Simulation summary

TiSi3Ge4 (space group Pm)
functional: r²SCAN
Ti-site bond length averaged over the 4 nearest neighbours: 2.540 Å

TiW3N4 (space group Pm)
functional: r²SCAN
Ti-site bond length averaged over the 4 nearest neighbours: 2.028 Å

ordered Zr1.5Ti1.5C2 (space group C2)
functional: r²SCAN
Ti-site bond length averaged over the 4 nearest neighbours: 2.211 Å